Calculated properties

crystal; symmetry; theory; convex hull distance ΔE_hull [meV per atom]; E_coh [eV per atom]; ρ [g cm⁻³]; formation enthalpy with spin-orbit coupling [eV per atom]
IIrO6Tl; No. 149; r2SCAN meta-GGA; 102; 3.62; 7.00; -0.540